First-principles data

compound  system  theory  minimum C(molecule)–O(inhibitor) distance [Å]  Δz of the precursor's Ru from the undisturbed layer's top heavy atom, positive above it [Å]  q_Bader of the adsorbed molecule [e]
bare Pt(111)  tricarbonyl(trimethylenemethane)ruthenium adsorbed on a full inhibitor layer of butylphosphonic acid (bound by BuPO3H2 → PC4H10O3* + ½ H2; 4.8 per nm²), 1.67 nm² cell  r2SCAN+rVV10  3.08  3.9  0.05